compound	symmetry	method	remark	result
NiSc3Zn8	R3m	DFT (r2SCAN)	metallic, and in good metals electrons carry most of the heat	K/G 1.79; longitudinal sound velocity 5.08 km s⁻¹; shear sound velocity 2.87 km s⁻¹; mean sound velocity vm 3.20 km s⁻¹; Debye characteristic temperature 381 K; minimum lattice contribution to the thermal conductivity 0.97 W m⁻¹ K⁻¹
ClSbSe	Pnma	r2SCAN+rVV10	-	electron DOS effective mass 1.5 m_e; effective DOS Nc (T = 300 K) 4.8e+19 cm^-3; splitting between the lowest and second-lowest conduction bands 0.00 eV; valence-band hole effective mass 2.3 m_e; hole DOS effective mass 3.1 m_e; hole effective density of states (Nv) at 300 K 1.3e+20 cm^-3
La3B2N5	P21/c	r2SCAN shifted to the HSE06 gap	-	long-wavelength refractive index 2.54; high-frequency dielectric constant ε∞ 6.46; index of refraction n for 589 nm light 2.73; Δn (long-wavelength limit) 0.057; birefringence (λ = 589 nm) 0.088; lowest photon energy with direct absorption coefficient α_dir ≥ 1 μm⁻¹ 2.45 eV
NaCaMnH6	F-43m	DFT (r2SCAN)	-	electron DOS effective mass 4.4 m_e; effective DOS Nc (T = 300 K) 2.3e+20 cm^-3; energy separation to the next conduction band of the same spin 0.00 eV; valence-band hole effective mass 8.5 m_e; hole DOS effective mass 10 m_e; hole effective density of states (Nv) at 300 K 8e+20 cm^-3